Calculated properties

formula; symmetry; functional; bulk modulus B_0 [GPa]; measured
hexagonal NaSnN; #186; r²SCAN+rVV10; 61; -
Cr9O14; R32; r²SCAN+U; 191; -
monoclinic Li3Se4; #5; r²SCAN+rVV10; 29; -
Mn2FeNiB2; Fmm2; r²SCAN; 236; -
Gd4Al4O11; Pm; r²SCAN; 182; -
Cs2SmReN4; P21/m; r²SCAN; 48; -
hexagonal AgHg3; #187; LDA; 79; -
MgTi4N5; I4/m; r²SCAN; 272; -
triclinic PF3·2HF; #1; r²SCAN+rVV10; 11; -
CuAu-ordered copper aluminum selenide; -; r²SCAN; 73; CuAlSe2 (chalcopyrite, I-42d): bulk modulus 84 GPa
Ba2SrTe3; Immm; r²SCAN; 32; -
tetragonal BaMg2WN4; #121; r²SCAN; 107; -
K2BaBi2; R-3m; r²SCAN+rVV10; 21; -
orthorhombic YIrGe; #62; r²SCAN; 145; -
orthorhombic Rb2AgAlSb2; #72; r²SCAN+rVV10; 25; -
trigonal Zr3Ru5SiSb2; #156; r²SCAN; 196; -